## tetragonal GeMo2Si3 (P4/mmm)
HSE results
calculated VBM–CBM gap: 0.0 eV

## tetragonal Ag2PbS4Zn (I-4), (001) plane strained biaxially by -1.5%, remaining dimensions unchanged
r²SCAN50 results
calculated VBM–CBM gap: 3.1 eV